Calculated properties

Formula; Case; Theory; Remark; ¹⁷O quadrupolar coupling constant C_Q [MHz]
amorphous InGaZnO4 of low density (4.75 g/cm³); "O atom (bonded to 1 In and 2 Ga; 3.51 Å from the defect) at interstitial H (charge -1; as a hydroxyl; nearest metals Ga at 2.4 Å, Zn at 2.5 Å, In at 2.5 Å, Zn at 3.0 Å and In at 3.0 Å)"; HSE06 on r2SCAN geometries; "such values missed their lab check; a learned potential made the glass; it may ionize in a larger cell; metals trap two of the electrons, and in HSE06 such forms are almost never as stable as charge +1"; 4.74